ordered Ca$_{3}$Al$_{2}$Sb$_{3.75}$As$_{0.25}$ (Pm, monoclinic) by r2SCAN meta-GGA => mean atomic volume 29.1 Å3/atom